Computed values

PBE run on rhombohedral lanthanum ferrite finished: magnetic moment = 0.65 μB/atom [measured: LaFeO3 (orthorhombic perovskite, Pnma): saturation moment per atom = 0.0088 μB (single crystal, in a saturating field, weak ferromagnetic moment of canted antiferromagnet, bulk)]
r2SCAN run on MgZnSi2O6 (R3), -2.4% axial strain in the [11-20] direction finished: computed minimum vertical band gap = 5.646 eV
MACE-MPA-0 (machine-learned potential) run on In4P3N (P-43m), -0.8% equibiaxial strain in (001) finished: volume per atom = 23.3 Å³/atom
WC run on NaCl-type zirconium monoarsenide finished: bulk elastic modulus = 133 GPa
PBE0@PBE run on CdZn2O3 (Cm), +2.25% shear strain between [100] and [010] finished: computed E_g = 2.51 eV
PET-OMat-S+D3(BJ) (machine-learned potential) run on TiSn3S7Se (P3m1) finished: elastic modulus C44 = 6.68 GPa, polycrystalline Poisson's ratio ν (Hill average) = 0.278
r2SCAN+rVV10 run on CoNiSi4 (R-3m), (0001) plane strained biaxially by -2.4%, remaining dimensions unchanged finished: density of states within about 0.4 eV of the Fermi energy = 0.161 states/eV per atom
GW (G0W0@PBE) run on InAlO3 (Imma) finished: computed minimum vertical band gap = 3.502 eV
rigid-ion Morse (force field) run on Ba2SrCaTi4O12 (I4/mmm), +1% equibiaxial strain in (110) finished: volume per atom = 12.4 Å³/atom
optB88-vdW run on Mg14AlSb (P-6m2) (remark: doubtful: it includes the strain energy of another functional's geometry) finished: formation energy = -0.02 eV per atom
PBE+D3(BJ) run on sodium tetrachloroindate (P3m1) (remark: without LO-TO splitting) finished: highest phonon wavenumber at q = 0 (without LO–TO splitting) = 261 1/cm
PBEsol run on LaGe2TaO6 (C2/m) finished: volume per atom = 14.7 Å³/atom
CHGNet 0.3.0 (machine-learned potential) run on lutetium nickel borocarbide (I4/mmm), +1.5% equibiaxial strain in (001) finished: volume per atom = 10.6 Å³/atom
LAK run on ordered Co2Ge0.5Sn0.5 (P-6m2), 7.5 GPa finished: volume per atom = 12.3 Å³/atom
non-SCC DFTB+LJ (tight binding) run on h-BN (P63/mmc), +0.75% shear strain between [11-20] and [1-100] (remark: doubtful) finished: hole eff. mass (directional harmonic avg.) = 0.951 m0
PBE+D3(BJ) run on WMoS3Se (Cm), +2.25% shear, axes [001] and [010] finished: computed minimum vertical band gap = 1.509 eV
PET-OMat-S (machine-learned potential) run on TlZnLaMoO6 (F-43m) finished: wavenumber of the lowest-lying optical phonon at the Brillouin zone centre (negative if imaginary) = -196.1 1/cm
PET-OMat-S (machine-learned potential) run on PtCoSi4 (R-3m) finished: bulk elastic modulus = 163 GPa
PBEsol run on CuPt-ordered InGaP2 (R3m) finished: electron effective mass = 0.06 m0 [measured: InGaP2 (partially ordered, R3m): electron mass = 0.08 m_e (film, from linear shift of interface free-electron to acceptor line in GaAs/InGaP2 heterostructure, magneto-photoluminescence)]
MACE-MPA-0 (machine-learned potential) run on YSc2GaN4 (P4/mmm), on the lattice of YSc2InN4 finished: bulk elastic modulus = 141 GPa
PBEsol run on PbBiFeTiO6 (Imm2), (100) plane strained biaxially by -1.5%, remaining dimensions unchanged finished: electron effective mass = 1.41 m0
PBE run on PbTiO3 (R32) finished: wavenumber of the lowest-lying optical phonon at the Brillouin zone centre (negative if imaginary) = 21.90 1/cm
PBEsol run on InGaPSb (Pmm2) (remark: doubtful: the pseudopotential, basis or grid may have caused an error; without LO-TO splitting) finished: highest phonon wavenumber at q = 0 (without LO–TO splitting) = 310 1/cm
PBEsol run on KNaCr2Se4 (C2/m), ↑↓↑↓ spin stacking of (001) planes finished: volume per atom = 21.3 Å³/atom